{"compound": "germanium (Ge)", "space_group": "P4_32_12", "system": "(001) biaxial strain, ε = -1.5%", "method": "HSE06", "calculated VBM–CBM gap [eV]": 1.0}
{"compound": "Li6BiSb", "space_group": "Pmmn", "system": "superlattice period 2 + 2", "method": "PBEsol0", "calculated VBM–CBM gap [eV]": 1.6}
{"compound": "In7Sn2", "space_group": "P-31m", "method": "HSE12s+SOC", "calculated VBM–CBM gap [eV]": 0.0}
{"compound": "SnB2TiO6", "space_group": "R-3", "system": "(11-20) biaxial strain, ε = -0.8%", "method": "rev-vdW-DF2", "calculated VBM–CBM gap [eV]": 1.9}